short-circuited WN(0001)/Hf0.5Zr0.5O2(001)/WN(0001) capacitor with a polar Pca2_1 film and N-terminated electrodes, 8 cation layers thick, ordered alloy, NiAs-type WN strained to match the film, abrupt interfaces, single domain, polarization relative to cubic fluorite
functional: self-consistent HSE06 on r²SCAN+rVV10 geometries
remark: the same calculation in HSE06 missed its lab check; the electrode is strained by up to 7.2%; the relaxation didn't fully converge; an electrode reconstructed; a hybrid is unreliable in the metal
electron barrier (interface that the polarization points away from): 1.51 eV
hole barrier (interface that the polarization points toward): 2.12 eV

BiSbTe3 [P2/m], Pb-for-Sb substitution, alloy with an ordered atomic arrangement
functional: DD-RSH-CAM
distance from the Pb atom to its nearest neighbour, Te (charge -1): 3.15 Å
displacement of the Pb atom from the lattice site (charge -1): 0.06 Å

Ta2C [P-3m1], added Sb atom, having taken the site of one C, which it pushed off
functional: DFT-r2SCAN
Bader charge of Sb: -0.98 e
magnetic moment of Sb: 0 μB
relaxation volume: 26.7 Å³
shortest Sb-Ta distance: 2.49 Å
shortest Sb-C distance: 3.12 Å

gaseous MoCl4Br, name: bromotetrachloromolybdenum
functional: G0W0@ωB97X-D3(BJ)//ωB97X-D3(BJ)
remark: not checked against measurements
binding energy of occupied level 7 (counted from the highest, with levels of like energy grouped): 11.6 eV
binding energy of occupied level 8 (counted from the highest, with levels of like energy grouped): 11.9 eV
binding energy of occupied level 9 (counted from the highest, with levels of like energy grouped): 13.0 eV
binding energy of occupied level 10 (counted from the highest, with levels of like energy grouped): 13.6 eV
binding energy of occupied level 11 (counted from the highest, with levels of like energy grouped): 13.8 eV
binding energy of occupied level 12 (counted from the highest, with levels of like energy grouped): 14.2 eV

substitutional N on an O site near the amorphous Al2O3/amorphous In3GaZn2O8 interface, at a depth of 0.1 Å in amorphous In3GaZn2O8 from interface 1, with 1 Al, 1 Ga and 1 In nearest neighbors
functional: DFT-r2SCAN
remark: one site in one model; not converged with the cell's size; the same calculation in HSE06 missed its lab check
effective correlation energy U (charge 0): 0.25 eV

bare GaN(10-10), C atom (bonded to H and 2 C; one of 4 alike) of intact adsorbed MgCp2, coverage 1.01 per nm²
functional: HSE06 ΔSCF on r²SCAN+rVV10 geometries
remark: its lab check passed, but had no case like this; partly dissociated, with a bond stretched by over 18%
core-level C 1s binding energy (from the vacuum level of the adsorbate-free surface, calibrated to one measured line): 289.45 eV

ordered Hf0.5Zr0.5O2 [Pc], Ta-for-Hf substitution adjacent to a La-for-Hf substitution, polar orthorhombic phase, Hf and Zr in alternate (001) planes, charge -2, atom: Ta with 7 O at 1.99 to 2.46 Å, part of the defect
functional: DFT-r2SCAN
remark: the ground state's spin is unsure
Bader charge of Ta (ground state): 2.33 e

bare W(110), one impact of a neutral 50 eV Ar atom, incident at 30° from the normal, on a line that passes 0.55 Å from W at the top and 0.63 Å from W 2.1 Å below the top, slab at 0 K
functional: r²SCAN molecular dynamics
remark: one trajectory, not a mean
kinetic energy of the atoms that stay (at the run's end, after 369 fs): 4.66 eV
gain in potential energy (at the run's end, after 369 fs): 8.32 eV
energy carried off by the damping that stands for the surrounding solid (at the run's end, after 369 fs): 7.32 eV

α-In2Se3-type monolayer In2SeTe2 (Se-In-Te-In-Te, bottom to top), polar start, lower cation fourfold and upper cation sixfold coordinated, relaxed
functional: PBEsol with spin-orbit coupling
remark: not checked against measurements; rough, as the gap is nearly or fully closed; another form is lower than the polar one
valence band maximum relative to the vacuum above (at 0.14 of the way from Γ to M): -5.216 eV
conduction band minimum relative to the vacuum above (at 0.08 of the way from Γ to K): -5.153 eV

ZrSiO4 [I41/amd], vacancy of Zr, net spin 1 μB at charge -1 and 0 μB at charge -2
functional: r²SCAN + one-dimensional multiphonon theory with HSE06 coupling
remark: one charge is never the lowest (negative U); from an extrapolated curve; near or past the s-wave limit, so it only shows fast capture; such values missed their lab check badly, and real capture can be far faster
direct multiphonon capture cross-section at 300 K (hole capture at charge -2): 2e-12 cm²

phosphorus-doped oxide (PSG) with 1 P per 8 Si (Si32P4O74 cell), reaction P=O + HCl → P(Cl)-OH of one molecule with one P=O bond, one 1.45 Å P=O double bond selected for low transition-state and low product energies, attacked P with 4 O neighbours, its double-bonded O with 1 P neighbours
functional: r²SCAN+rVV10
remark: the glass is a bond-switching model; rough, as the saddle's unstable mode wasn't resolved; a higher saddle may lie on the way
zero-point correction to the transition-state energy (relative to the free gas and the empty glass): 0.12 eV

alpha-cristobalite SiO2 (101) surface carrying 4.9 × 10¹⁴ single silanols/cm², band of the symmetric Ga-C stretch of CH3 bonded to Ga (one mode per cell) at the reacting site after the step Hf-O-H* + GaMe3 → Hf-O-GaMe2* + CH4 (earlier: HfCl4 binds at O-H and loses Cl as HCl, then H2O replaces the grafted group's Cl with OH, releasing HCl (three times)), cell area 1.6 nm²
functional: DFT-PBEsol
remark: such values missed their lab check in r2SCAN+rVV10; the product may have lower forms
harmonic wavenumber: 535 cm-1

amorphous In-Ga oxide (In:Ga = 1:1), O atom (bonded to 1 In and 2 Ga; 3.78 Å from the defect) at an O vacancy (charge +2; the missing O was bonded to 3 Ga; nearest metals Ga at 2.2 Å, Ga at 2.2 Å, Ga at 2.8 Å, Ga at 2.9 Å and Ga at 3.5 Å)
functional: LAK on r²SCAN geometries
remark: such values missed their lab check; a learned potential made the glass
quadrupole coupling C_Q of ¹⁷O: 4.30 MHz

(2×2) phase of fcc-site O on Ir(111) at 1/4 ML coverage, C atom (in C3CoNO4; bonded to O and Co, and to Ir of the surface) of reacted Co(CO)3(NO) (split into C2CoNO3 (on Ir) and CO (on Ir and O)), coverage = 0.98/nm2
functional: r²SCAN on r²SCAN+rVV10 geometries
remark: other products may be lower
Bader charge of C (ground state): 0.88 e
Bader charge of C (with the core hole, counting its charge): 0.21 e
adsorbate's gain of Bader electrons with the core hole (which overstates the charge transfer): 1.02

In on Si's site near the interface of amorphous SiO2 on amorphous InGaZnO4 (model 2), 5.7 Å into the amorphous SiO2 from interface 1, at a site bonded to 4 O
functional: TASK
remark: one site in one model; one charge is only metastable; involves a charge at which the stack's own anions bond to each other; the same calculation in HSE06 missed its lab check
transition level above valence band of amorphous InGaZnO4 (+1/0): -1.00 eV

intermediate of the gas-phase ligand exchange MgCp2 + AlCl3 → MgCpCl + AlCpCl2, 2S+1 = 1, both reactant-side and product-side bonds present
functional: ωB97X-D3(BJ)
Al-C distance (bond that the reaction forms): 2.01 Å
Al-C Mayer bond order (bond that the reaction forms): 1.06

bare Cu(111) slab, S atom (bonded to C and S, and to Cu of the surface; one of 2 alike) of intact adsorbed Me2S2, coverage = 1.14/nm2
functional: PBEsol ΔSCF on r²SCAN+rVV10 geometries
remark: its lab check passed, but had no case like this; at best metastable, as a reacted form is lower
core-level S 2p3/2 binding energy (from the Fermi level, calibrated to one measured line): 163.51 eV

amorphous In-Zn oxide (In:Zn = 1:3), Zn atom (bonded to 4 O; 3.43 Å from the defect) at an O vacancy holding one H (charge -1; as H on metal; the missing O was bonded to 2 In and 2 Zn; nearest metals Zn at 1.9 Å, In at 1.9 Å, Zn at 2.1 Å, In at 2.4 Å and Zn at 2.7 Å)
functional: HSE06 on r²SCAN geometries
remark: such values missed their lab check; a learned potential made the glass; it may ionize in a larger cell; metals trap two of the electrons, and in HSE06 such forms are almost never as stable as charge +1
quadrupole coupling C_Q of ⁶⁷Zn: -33.7 MHz

Me-amd adsorbed on Ru(10-15) precovered with 17.7 Si per nm², 1.35 nm² cell, Me-amd: N,N'-dimethylacetamidinate
functional: RPBE//rev-vdW-DF2
remark: the same calculation in rev-vdW-DF2 missed its lab check on clean surfaces; the surface itself rearranges; the layer rearranges into a lower form than its reference; the layer is metastable
formation energy (against CH4(g), NH3(g) and H2(g)): 4.29 eV
change in adsorption energy from the clean surface (positive if weaker): 0.26 eV

bare Co(0001), O atom (bonded to H, and to 3 Co of the surface) of intact adsorbed OH, coverage 1.19 per nm²
functional: r²SCAN ΔSCF on r²SCAN+rVV10 geometries
remark: not checked against measurements
core-level O 1s binding-energy shift (relative to O bonded to 2 H in gaseous H2O, after adding the adsorbate-free surface's work function): -3.28 eV
initial-state part of the O 1s shift (relative to O bonded to 2 H in gaseous H2O, after adding the adsorbate-free surface's work function): 1.67 eV
final-state (screening) part of the O 1s shift (relative to O bonded to 2 H in gaseous H2O, after adding the adsorbate-free surface's work function): -4.95 eV

the reaction Al(N(CH3)2)2Cl* → Al(N(CH3)2)2* + Cl* on Al/Cu-terminated θ-CuAl2(101)
functional: rev-vdW-DF2
remark: this method missed its lab check
activation barrier from the adsorbed reactant: 0.63 eV
energy of the transition state relative to the gas-phase reactant: -1.83 eV

reaction HfCpNCl2* → HfCpCl2* + N* on Hf/N-terminated HfN(100)
functional: optB88-vdW//rev-vdW-DF2
remark: this method puts whole depositions too far uphill
reaction energy (each species adsorbed separately): 1.84 eV

aqueous-phase scission of the silicon–oxygen bond in SiF3-OSi(OH)3 (a molecular model for SiO2) by the F⁻ ion, no further explicit solvent waters, etchant at 1 M, associative pathway
functional: ωB97M-V/C-PCM//B3LYP-D4
remark: this method missed its lab check; no saddle was found, so a constrained structure stands in for it; in ωB97M-V/SMD it lies below a neighboring minimum, so is no barrier from that side; with so few waters the separated reactants lie too high, so the etchant seems too reactive
Gibbs energy of the second transition state relative to the separated reactants (Si-O breaks, 25 °C): 47.8 kJ/mol

bulk solid phase of MgO [Fm-3m], etch reaction MgO(s) + 2 HCl(g) + CH3CN(g) → MgCl2(CH3CN)(g) + H2O(g)
functional: r²SCAN+rVV10
overall reaction energy per atom removed: 0.37 eV